Computed values

Within r²SCAN, Ba₂LaYPd₄ (#6) is found to have a net magnetization of 0.00 μB per atom.
Within r²SCAN, Rh2AlPb (P4/mmm) is found to have an enthalpy of formation of -0.45 eV atom⁻¹.
Within r²SCAN, a (210) slab of lithium oxychloride (#221) is found to have a surface energy σ of 0.71 J/m^2.
Sc₂HfWOs₄ (#166) was studied in r²SCAN, where its net magnetization equals 0.00 μB per atom.
Within r²SCAN, Yb₂NiCdSn₂ (#26) is found to have an enthalpy of formation of -0.54 eV atom⁻¹.
Within the study of doping limits (r²SCAN, against HSE06's band edges), neodymium(III) selenide (#62) is found to have a p-type pinning energy relative to the VBM of -0.08 eV and an n-type Fermi-level pinning position below the conduction band edge of -1.29 eV.
Within HSE06, BaCa2Pb4S7 (C2/m) is found to have a calculated smallest direct gap of 2.41 eV.
Within r²SCAN, against HSE06's band edges, the O vacancy in scandium aluminate perovskite is found to have an oxygen vacancy donor level below the conduction band minimum of 2.65 eV, a deepest defect level measured from the nearest band edge of 3.23 eV and an acceptor charge transition level referenced to the VBM of 5.85 eV.
C on N's site in BN (F-43m) was studied in r²SCAN+rVV10, against HSE06's band edges, where its EA − EV of the dopant equals 1.29 eV and its deepest defect level measured from the nearest band edge equals 1.29 eV.
Na₂Pd₃Pt₃GeSi₃ (#6) was studied in r²SCAN, where its enthalpy of formation equals -0.65 eV atom⁻¹.
Within r²SCAN+rVV10, face-centered cubic strontium is found to have an enthalpy of formation of 0.00 eV atom⁻¹.
Cu₂P (#225) was studied in revTPSS, where its atomic volume equals 13.2 A^3/atom.
The (12-30) surface of Ba4Sr3IClF12 (P-6) was studied in r²SCAN, where its surface energy σ equals 0.45 J/m^2.
Within r²SCAN, a (10-10) slab of Hf₂TaW₃ (#164) is found to have a surface energy σ of 2.73 J/m^2.
Cs₃NbSe₄ (#62) was studied in HSE06, where its net magnetization equals 0.00 μB per atom.
Li₅Zn₂N₃ (#166) (gap: HSE06, wavelength: 589, thickness: 500) was studied in r²SCAN with independent particles and HSE06's gap, at long wavelengths, where its zero-frequency IPA refractive index n(0) equals 2.37 and its static birefringence Δn (IPA) equals 0.341.
RbScHf₂Se₆ (#162) was studied in HSE06, where its calculated smallest direct gap equals 2.57 eV.
AgSnF6 (P-1) (start: r²SCAN) was studied in G0W0@r²SCAN, where its fundamental gap from single-shot GW on top of r²SCAN equals 3.78 eV, its smallest same-spin direct gap from G0W0 on top of r²SCAN equals 3.88 eV, its CBM exchange splitting ΔEex (G₀W₀/r²SCAN) equals 0.00 eV and its exchange splitting of the valence band maximum from G₀W₀ on top of r²SCAN equals 0.00 eV.
KCa14B5N15 (P4/m) was studied in r²SCAN, where its compression modulus equals 83 GPa.
V₂F₉ (#14) was studied in HSE06, where its calculated smallest direct gap equals 4.06 eV.
Within r²SCAN, Ti₆Ni₁₇Ge₇ (#107) is found to have a compression modulus of 198 GPa.
orthorhombic MgSiN2 (Pna21) was studied in r²SCAN, where its enthalpy of formation equals -1.37 eV atom⁻¹.
Ta₃WN₄ (#187) was studied in PBEsol, where its calculated energy gap equals 0.00 eV.
The (10-10) surface of Cs8Li5Cu3Te8 (P-6m2) was studied in HSE06, as a correction to r²SCAN+rVV10 (remark: from the mean of two faces 0.3 eV apart), where its ionisation potential at the HSE06 level equals 3.05 eV and its E_vac − E_CBM (HSE06, most stable face) equals 0.91 eV.